DFT-HSE06 gives Se(O) in tetragonal CuRh2O4 (space group I41/amd, No. 141) (site fraction 1/16) (remark: doubtful: it includes the strain energy of another functional's geometry) a substitution energy of 1.93 eV.